First-principles data

SmFeC₂ [Amm2] by r²SCAN => nearest neighbours (C–C) 1.41 Å, nearest neighbours (Fe–C) 1.93 Å, nearest neighbours (Sm–C) 2.66 Å
Sr₂Pt₄ZnGe₃ [P4̄m2] by r²SCAN => nearest neighbours (Pt–Ge) 2.50 Å, nearest neighbours (Pt–Zn) 2.55 Å, nearest neighbours (Sr–Zn) 3.33 Å
Cs2UBr2F4 [Immm] by r2SCAN+U => nearest neighbours (U–F) 2.13 Å, nearest neighbours (U–Br) 2.88 Å, nearest neighbours (Cs–F) 3.44 Å
Hf₂Al₃Ge₂ [C2/m] by r²SCAN => nearest neighbours (Al–Ge) 2.64 Å, nearest neighbours (Hf–Al) 2.80 Å
Ag2AuNpO6 [C2/m] by r²SCAN => nearest neighbours (Np–O) 1.84 Å, nearest neighbours (Au–O) 1.98 Å, nearest neighbours (Ag–O) 2.25 Å
Ni10SnP3 [P-3m1] by r²SCAN => nearest neighbours (Ni–P) 2.18 Å, nearest neighbours (Ni–Sn) 2.43 Å
CeNi₃In₆ [Pmmn] by r²SCAN => nearest neighbours (Ni–In) 2.55 Å, nearest neighbours (Ce–In) 3.32 Å
V₃OF₇ [C222₁] by r2SCAN+U => nearest neighbours (V–O) 1.78 Å, nearest neighbours (V–F) 1.93 Å
ZrPd14Au [P4/mmm] by r²SCAN => nearest neighbours (Pd–Pd) 2.77 Å, nearest neighbours (Zr–Pd) 2.78 Å, nearest neighbours (Pd–Au) 2.80 Å
Na₂CaCuF₆ [P2₁/c] by r2SCAN+U => nearest neighbours (Cu–F) 1.93 Å, nearest neighbours (Ca–F) 2.22 Å, nearest neighbours (Na–F) 2.25 Å
Rb₂KNpCl₈ [P2/m] by r2SCAN+rVV10 => nearest neighbours (Cl–Cl) 2.60 Å, nearest neighbours (Np–Cl) 2.60 Å, nearest neighbours (K–Cl) 3.09 Å, nearest neighbours (Rb–Cl) 3.14 Å
C₁₉H₁₁Br₂NO [P1̄] by r2SCAN+rVV10 => nearest neighbours (C–H) 1.08 Å, nearest neighbours (C–O) 1.22 Å, nearest neighbours (C–C) 1.38 Å, nearest neighbours (C–N) 1.40 Å, nearest neighbours (C–Br) 1.90 Å
KEu₂Br₆ [P3̄1m] by r2SCAN+rVV10 => nearest neighbours (Eu–Br) 2.92 Å, nearest neighbours (K–Br) 3.25 Å
MnRuGe [P6̄2m] by r²SCAN => nearest neighbours (Ru–Ge) 2.45 Å, nearest neighbours (Mn–Ge) 2.64 Å
La₂Sn₃Bi₃ [Pmmm] by r2SCAN+rVV10 => nearest neighbours (Sn–Sn) 3.32 Å, nearest neighbours (La–Bi) 3.37 Å, nearest neighbours (Sn–Bi) 3.41 Å
ZrTiO4 [I41/a] by r²SCAN => nearest neighbours (Ti–O) 1.85 Å, nearest neighbours (Zr–O) 2.14 Å
BaIr₂B₂ [Fddd] by r²SCAN => nearest neighbours (Ir–B) 2.16 Å, nearest neighbours (Ba–Ir) 3.12 Å
MgCu₅Zn₇ [Imm2] by r²SCAN => nearest neighbours (Cu–Cu) 2.45 Å, nearest neighbours (Cu–Zn) 2.46 Å, nearest neighbours (Mg–Zn) 2.83 Å
Sc4In [I4/mmm] by r²SCAN => nearest neighbours (Sc–In) 3.09 Å, nearest neighbours (Sc–Sc) 3.26 Å
Cs₄Pa₃PuS₁₂ [Im3̄m] by r2SCAN+rVV10 => nearest neighbours (Pa–S) 2.62 Å, nearest neighbours (Pu–S) 2.62 Å, nearest neighbours (Cs–S) 3.71 Å
La₃Y₂Co₂ [C2/m] by r²SCAN => nearest neighbours (Y–Co) 2.84 Å, nearest neighbours (La–Co) 2.93 Å
KEuMo₂O₈ [P1̄] by r²SCAN => nearest neighbours (Mo–O) 1.72 Å, nearest neighbours (Eu–O) 2.34 Å, nearest neighbours (K–O) 2.64 Å
BiSb₂Te₄ [R3̄m] by r2SCAN+rVV10 => nearest neighbours (Sb–Te) 3.02 Å, nearest neighbours (Bi–Te) 3.16 Å
tetragonal LaSeF by r²SCAN => nearest neighbours (La–F) 2.60 Å, nearest neighbours (La–Se) 3.08 Å